Q: What does HISS + transition-state theory with r²SCAN prefactors give for interstitial H in a non-crystalline In-W-Zn mixed oxide (In:W:Zn = 3:1:2 by moles of metal) (sample #5, 155 atoms) (remark: a learned potential made the glass; the activation energy is too high, to judge by measurements on In-Ga-Zn oxides)?
A: The log10 of the defect diffusivity in cm²/s, charge +1, 100 °C is -18.1, the log10 of the defect diffusivity in cm²/s, charge +1, 200 °C is -14.7, the log10 of the defect diffusivity in cm²/s, charge +1, 300 °C is -12.5 and the log10 of the defect diffusivity in cm²/s, charge +1, 400 °C is -10.9.

Task: estimate the HSE06 + transition-state theory with r²SCAN prefactors result for H_i in a-Sn-Zn-O (Sn:Zn = 1:1) (sample #6, 155 atoms) (remark: a learned potential made the glass; the activation energy is too high, to judge by measurements on In-Ga-Zn oxides).
Answer: log10 of the defect diffusivity in cm²/s, charge +1, 100 °C -16.5, log10 of the defect diffusivity in cm²/s, charge +1, 200 °C -13.2, log10 of the defect diffusivity in cm²/s, charge +1, 300 °C -11.1 and log10 of the defect diffusivity in cm²/s, charge +1, 400 °C -9.7

Task: estimate the HSE06 (relaxed in HSE06) + transition-state theory with r²SCAN prefactors result for H_i in a-Ga-Zn-O (Ga:Zn = 1:2) (sample #6, 156 atoms) (remark: a learned potential made the glass; the activation energy is too high, to judge by measurements).
Answer: log10 of the defect diffusivity in cm²/s, charge +1, 100 °C -15.2, log10 of the defect diffusivity in cm²/s, charge +1, 200 °C -12.3, log10 of the defect diffusivity in cm²/s, charge +1, 300 °C -10.4 and log10 of the defect diffusivity in cm²/s, charge +1, 400 °C -9.1

Q: What does HISS + transition-state theory with r²SCAN prefactors give for H_i in a-In-Zn-O (In:Zn = 1:2) (mean across samples) (remark: a learned potential made the glass; the activation energy is too high, to judge by measurements)?
A: The log10 of the defect diffusivity in cm²/s, charge +1, 100 °C is -17.9, the log10 of the defect diffusivity in cm²/s, charge +1, 200 °C is -14.3, the log10 of the defect diffusivity in cm²/s, charge +1, 300 °C is -11.9 and the log10 of the defect diffusivity in cm²/s, charge +1, 400 °C is -10.3.

Task: estimate the DD-PBE0 + transition-state theory with r²SCAN prefactors result for H_i in a-In-Zn-O (In:Zn = 2:1) (sample #6, 168 atoms) (remark: a learned potential made the glass; the activation energy is too high, to judge by measurements; corrected for the glass's own relaxation).
Answer: log10 of the defect diffusivity in cm²/s, charge +1, 100 °C -14.1, log10 of the defect diffusivity in cm²/s, charge +1, 200 °C -11.7, log10 of the defect diffusivity in cm²/s, charge +1, 300 °C -10.0 and log10 of the defect diffusivity in cm²/s, charge +1, 400 °C -8.8

Q: What does r²SCAN + transition-state theory give for interstitial H in amorphous Ga-Zn oxide (Ga:Zn = 2:1) (168-atom sample no. 1) (remark: a learned potential made the glass; the activation energy is too high, to judge by measurements)?
A: The base-10 logarithm of the defect diffusivity in cm²/s at 100 °C, Fermi energy at the conduction band edge, with trapping at charge -1 is -15.7 and the base-10 logarithm of the defect diffusivity in cm²/s at 200 °C, Fermi energy at the conduction band edge, with trapping at charge -1 is -12.7.

Task: estimate the HISS + transition-state theory with r²SCAN prefactors result for O-site vacancy in 3:1 In:Ga amorphous oxide (cation atomic ratio) (sample #4, 180 atoms) (remark: a learned potential made the glass; not checked against measurements; corrected for the glass's own relaxation; a lower path may be missing).
Answer: log10 of the defect diffusivity in cm²/s, charge +2, 100 °C -19.5